First-principles data

NiCoTe4 [C2/m] | r2SCAN+rVV10 | electrons per atom (filled shells, Ni 3d) 8.8 | band centre from the Fermi level (filled shells, Ni 3d) -2.58 eV | electrons per atom (filled shells, Co 3d) 8.0 | band centre from the Fermi level (filled shells, Co 3d) -1.75 eV | electrons per atom (filled shells, Te 5s) 1.9 | band centre from the Fermi level (filled shells, Te 5s) -11.69 eV
FrEuBi [P4/nmm] | r2SCAN+rVV10 | electrons per atom (filled shells, Eu 5d) 1.3 | electrons per atom (filled shells, Eu 4f) 7.0 | band centre from the valence band top (filled shells, Eu 4f) -0.06 eV | electrons per atom (filled shells, Bi 6s) 1.7 | band centre from the valence band top (filled shells, Bi 6s) -10.32 eV | electrons per atom (filled shells, Bi 6p) 4.1
C8H9BrOS [P-1] | r2SCAN+rVV10 | electrons per atom (filled shells, C 2p) 2.7 | band centre from the valence band top (filled shells, C 2p) -5.53 eV | electrons per atom (filled shells, H 1s) 0.7 | band centre from the valence band top (filled shells, H 1s) -6.24 eV | electrons per atom (filled shells, O 2p) 4.4 | band centre from the valence band top (filled shells, O 2p) -4.34 eV
Ag2UW2O10 [Pnma] | DFT-r2SCAN | electrons per atom (filled shells, Ag 4d) 9.9 | band centre from the valence band top (filled shells, Ag 4d) -1.51 eV | electrons per atom (filled shells, U 6d) 1.6 | band centre from the valence band top (filled shells, U 6d) -4.40 eV | electrons per atom (filled shells, U 5f) 2.6 | band centre from the valence band top (filled shells, U 5f) -2.72 eV
Y2Pd6Ge [P-3m1] | DFT-r2SCAN | electrons per atom (filled shells, Ge 4p) 2.8 | band centre from the Fermi level (filled shells, Ge 4p) -4.27 eV
CaZnIn3 [I4mm] | DFT-r2SCAN | electrons per atom (filled shells, Zn 3d) 10 | band centre from the Fermi level (filled shells, Zn 3d) -7.84 eV | electrons per atom (filled shells, In 5s) 1.2 | band centre from the Fermi level (filled shells, In 5s) -5.78 eV | electrons per atom (filled shells, In 5p) 2.5 | band centre from the Fermi level (filled shells, In 5p) -3.11 eV
Ba2PdSi [R3m] | r2SCAN+rVV10 | electrons per atom (filled shells, Ba 5p) 6.0 | band centre from the Fermi level (filled shells, Ba 5p) -14.00 eV | electrons per atom (filled shells, Pd 4d) 9.4 | band centre from the Fermi level (filled shells, Pd 4d) -3.21 eV | electrons per atom (filled shells, Si 3p) 3.7 | band centre from the Fermi level (filled shells, Si 3p) -1.91 eV
BaAgSe2 [P4/nmm] | r2SCAN+rVV10 | electrons per atom (filled shells, Ag 4d) 9.9 | band centre from the Fermi level (filled shells, Ag 4d) -5.03 eV | electrons per atom (filled shells, Ba 5p) 6.0 | band centre from the Fermi level (filled shells, Ba 5p) -13.68 eV | electrons per atom (filled shells, Se 4p) 4.9 | band centre from the Fermi level (filled shells, Se 4p) -3.28 eV
CsNaAl2Br8 [R-3] | r2SCAN+rVV10 | electrons per atom (filled shells, Cs 5p) 6.0 | band centre from the valence band top (filled shells, Cs 5p) -6.22 eV | electrons per atom (filled shells, Al 3p) 1.6 | electrons per atom (filled shells, Br 4p) 5.5 | band centre from the valence band top (filled shells, Br 4p) -1.17 eV
NiRu3Al4 [Pmmm] | DFT-r2SCAN | electrons per atom (filled shells, Ni 3d) 8.9 | band centre from the Fermi level (filled shells, Ni 3d) -1.84 eV | electrons per atom (filled shells, Ru 4d) 7.7 | band centre from the Fermi level (filled shells, Ru 4d) -2.15 eV | electrons per atom (filled shells, Al 3p) 2.0 | band centre from the Fermi level (filled shells, Al 3p) -3.83 eV
Fe5Ni3 [Fmmm] | DFT-r2SCAN | electrons per atom (filled shells, Fe 3d) 6.7 | band centre from the Fermi level (filled shells, Fe 3d) -2.88 eV | electrons per atom (filled shells, Ni 3d) 8.8 | band centre from the Fermi level (filled shells, Ni 3d) -2.31 eV
K2SmHoTe4 [P2/m] | r2SCAN+rVV10 | electrons per atom (filled shells, Te 5p) 4.8 | band centre from the valence band top (filled shells, Te 5p) -1.71 eV
Sc2Ir5GaSi2 [P4/mbm] | DFT-r2SCAN | electrons per atom (filled shells, Ga 4p) 2.4 | band centre from the Fermi level (filled shells, Ga 4p) -4.12 eV | electrons per atom (filled shells, Si 3p) 2.8 | band centre from the Fermi level (filled shells, Si 3p) -5.46 eV
La4Bi2SbSe [P2/m] | r2SCAN+rVV10 | electrons per atom (filled shells, La 5d) 2.0 | electrons per atom (filled shells, La 4f) 0.2 | band centre from the Fermi level (filled shells, La 4f) -1.86 eV | electrons per atom (filled shells, Bi 6s) 1.6 | band centre from the Fermi level (filled shells, Bi 6s) -10.72 eV | electrons per atom (filled shells, Bi 6p) 3.7
dicesium uranyl tetrachloride [C2/m] | r2SCAN+rVV10 | electrons per atom (filled shells, O 2p) 4.4 | band centre from the valence band top (filled shells, O 2p) -2.47 eV | electrons per atom (filled shells, Cl 3p) 5.5 | band centre from the valence band top (filled shells, Cl 3p) -1.00 eV
Sc3Ni2RhSn3 [P-62m] | DFT-r2SCAN | electrons per atom (filled shells, Sc 3d) 1.9 | band centre from the Fermi level (filled shells, Sc 3d) -2.05 eV | electrons per atom (filled shells, Ni 3d) 8.9 | band centre from the Fermi level (filled shells, Ni 3d) -1.86 eV | electrons per atom (filled shells, Rh 4d) 8.5 | band centre from the Fermi level (filled shells, Rh 4d) -2.82 eV
TlSrIO6 [P312] | DFT-r2SCAN | electrons per atom (filled shells, O 2p) 5.0 | band centre from the valence band top (filled shells, O 2p) -2.15 eV
Ce2Pt2In [P4/mbm] | DFT-r2SCAN | electrons per atom (filled shells, In 5s) 1.2 | band centre from the Fermi level (filled shells, In 5s) -5.47 eV | electrons per atom (filled shells, In 5p) 2.0 | band centre from the Fermi level (filled shells, In 5p) -2.18 eV
Mg3Ni2IrIn3 [P-62m] | DFT-r2SCAN | electrons per atom (filled shells, In 5p) 2.7 | band centre from the Fermi level (filled shells, In 5p) -3.29 eV
Rb6AuI3Br2 [C2/m] | r2SCAN+rVV10 | electrons per atom (filled shells, Br 4p) 5.8 | band centre from the valence band top (filled shells, Br 4p) -1.36 eV
strontium stannate [C2/m] | DFT-r2SCAN | electrons per atom (filled shells, Sn 5s) 0.7 | band centre from the valence band top (filled shells, Sn 5s) -5.95 eV | electrons per atom (filled shells, Sn 5p) 0.9 | band centre from the valence band top (filled shells, Sn 5p) -3.20 eV | electrons per atom (filled shells, O 2p) 5.1 | band centre from the valence band top (filled shells, O 2p) -1.56 eV
Ca3Ga2Si3 [Cmcm] | DFT-r2SCAN | electrons per atom (filled shells, Ga 4s) 1.2 | band centre from the Fermi level (filled shells, Ga 4s) -7.52 eV | electrons per atom (filled shells, Ga 4p) 2.8 | band centre from the Fermi level (filled shells, Ga 4p) -3.25 eV | electrons per atom (filled shells, Si 3p) 3.4 | band centre from the Fermi level (filled shells, Si 3p) -3.11 eV
Pd7Sb3 [C2/m] | DFT-r2SCAN | electrons per atom (filled shells, Pd 4d) 9.4 | band centre from the Fermi level (filled shells, Pd 4d) -3.13 eV | electrons per atom (filled shells, Sb 5s) 1.6 | band centre from the Fermi level (filled shells, Sb 5s) -10.29 eV | electrons per atom (filled shells, Sb 5p) 3.2 | band centre from the Fermi level (filled shells, Sb 5p) -4.58 eV
Ca3AtCl5 [Cmmm] | r2SCAN+rVV10 | electrons per atom (filled shells, At 6p) 5.7 | band centre from the valence band top (filled shells, At 6p) -0.98 eV | electrons per atom (filled shells, Cl 3p) 5.8 | band centre from the valence band top (filled shells, Cl 3p) -2.96 eV
La4Bi2N2Se [C2/m] | r2SCAN+rVV10 | electrons per atom (filled shells, La 5d) 1.7 | band centre from the Fermi level (filled shells, La 5d) -2.82 eV | electrons per atom (filled shells, La 4f) 0.2 | band centre from the Fermi level (filled shells, La 4f) -2.14 eV | electrons per atom (filled shells, Bi 6s) 1.7 | band centre from the Fermi level (filled shells, Bi 6s) -10.57 eV
YPdPtIn [P-3m1] | DFT-r2SCAN | electrons per atom (filled shells, Y 4d) 1.9 | band centre from the Fermi level (filled shells, Y 4d) -2.67 eV | electrons per atom (filled shells, Pd 4d) 9.3 | band centre from the Fermi level (filled shells, Pd 4d) -3.12 eV | electrons per atom (filled shells, Pt 5d) 9.0 | band centre from the Fermi level (filled shells, Pt 5d) -3.27 eV
W6AlGe [Pm-3] | DFT-r2SCAN | electrons per atom (filled shells, W 5d) 5.0 | band centre from the Fermi level (filled shells, W 5d) -3.26 eV | electrons per atom (filled shells, Al 3p) 2.4 | band centre from the Fermi level (filled shells, Al 3p) -4.08 eV | electrons per atom (filled shells, Ge 4s) 1.3 | band centre from the Fermi level (filled shells, Ge 4s) -10.73 eV
LaPdAu2 [Cmcm] | DFT-r2SCAN | electrons per atom (filled shells, Au 5d) 9.6 | band centre from the Fermi level (filled shells, Au 5d) -4.51 eV
YAgGa [Imm2] | DFT-r2SCAN | electrons per atom (filled shells, Y 4d) 2.0 | band centre from the Fermi level (filled shells, Y 4d) -2.36 eV | electrons per atom (filled shells, Ag 4d) 9.7 | band centre from the Fermi level (filled shells, Ag 4d) -5.45 eV | electrons per atom (filled shells, Ga 4s) 1.2 | band centre from the Fermi level (filled shells, Ga 4s) -6.64 eV
SrAu6Ge2 [P4/mmm] | DFT-r2SCAN | electrons per atom (filled shells, Au 5d) 9.7 | band centre from the Fermi level (filled shells, Au 5d) -4.58 eV | electrons per atom (filled shells, Ge 4s) 1.5 | band centre from the Fermi level (filled shells, Ge 4s) -9.20 eV | electrons per atom (filled shells, Ge 4p) 3.2 | band centre from the Fermi level (filled shells, Ge 4p) -3.77 eV
ScVB4 [P6/mmm] | DFT-r2SCAN | electrons per atom (filled shells, Sc 3d) 2.0 | band centre from the Fermi level (filled shells, Sc 3d) -2.86 eV | electrons per atom (filled shells, V 3d) 3.8 | band centre from the Fermi level (filled shells, V 3d) -3.12 eV | electrons per atom (filled shells, B 2p) 2.6 | band centre from the Fermi level (filled shells, B 2p) -5.05 eV
FrBr4 [P21/c] | r2SCAN+rVV10 | electrons per atom (filled shells, Br 4p) 5.2 | band centre from the valence band top (filled shells, Br 4p) -1.61 eV